Simulation summary

Calculations on a (101)-oriented surface of tetragonal intermetallic Mg2Au3Bi (P4/mmm) (12.7 Å thick film) with HSE06 yield a density of states N(E) averaged over approximately EF ± 0.2 eV of 0.365 states/eV per atom.
With r2SCAN, we obtain for the (100) surface of MgMnCu2S4 (I-42m) (5.3 Å film) a work function Φ of 5.42 eV.
Calculations on a (101)-oriented surface of tetragonal calcium aluminum oxide Ca3Al2O6 (I4/mmm) (10.8 Å thick film) with r2SCAN yield an ionization energy of 5.03 eV.
Calculations on Ir replacing Al in NiAs-type AlP (4.17% Ir doping) with r2SCAN+SOC yield a density of states N(E) averaged over approximately EF ± 0.4 eV of 0.123 states/eV per atom.